First-principles data

Crystal & Symmetry & Functional & Result \\
\hline
MoNi4 & I4/m & LDA (VWN) & DOS near E$_F$ (about ±0.2 eV) 1.027 states/eV per atom \\
NaIBr2 & C2/m & PET-OMat-S (machine-learned potential) & atomic volume 40 Å³/atom \\